Simulation summary

Q: What does r²SCAN give for CeAuAl (No. 62)?
A: The principal component of the electric field gradient at the aluminum site is 1.20 ×10²¹ V/m², the EFG asymmetry parameter η at the Al site is 0.34, the Al quadrupolar coupling constant CQ (absolute value) is 4.24 MHz and the max. NQR freq. (Al) is 1.25 MHz.

Task: estimate the r2SCAN+rVV10 result for V2CSe2 (R-3m).
Answer: principal component of the electric field gradient at the selenium site -14.6 ×10²¹ V/m² and EFG asymmetry parameter η at the Se site 0.03